Simulation summary

TiTaC2 in R-3m was studied in r²SCAN, where its volume-normalised absorption cross-section of a small spherical particle in water over 400–700 nm equals 12 μm²/μm³ and its volume-normalised absorption cross-section of a small spherical particle in water over 700–1350 nm equals 12 μm²/μm³.